First-principles data

r2SCAN+D3(BJ)-ATM predicts that a germanium-for-niobium substitution in monoclinic fergusonite LuNbO$_4$ (on 1 of 4 sublattice sites) has a net spin magnetization integrated over the cell of 1 Bohr magnetons and a largest local spin magnetic moment μ$_{spin}$ of 0.192 Bohr magnetons. HISS gives a neutral Ru vacancy in RuPtNi2Al2 [P4mm] (24-atom cell) an average DOS within approximately ±0.4 eV of the Fermi level of 0.442 states/eV per atom.